DFT results

[PBEsol] single Ti adatom at a type-A step edge (square microfacet) of Rh(111): distance to the nearest Rh atom (at the step's foot) = 2.38 Å, Bader charge (at the step's foot) = 1.26 e, magnitude of its Hirshfeld spin moment (at the step's foot) = 0.00 μB